Computed values

gaseous AlH(PH3) (name: hydrido(phosphine)aluminium) was studied in binary-encounter-Bethe (BEB) theory on Hartree-Fock orbitals with an ωB97M-V threshold (remark: not checked against measurements), where its electron-impact TICS at 8 eV equals 0.309 Å², its electron-impact TICS at 10 eV equals 1.36 Å², its electron-impact TICS at 12 eV equals 2.47 Å², its electron-impact TICS at 15 eV equals 3.91 Å², its electron-impact TICS at 20 eV equals 6.26 Å² and its electron-impact TICS at 30 eV equals 8.71 Å².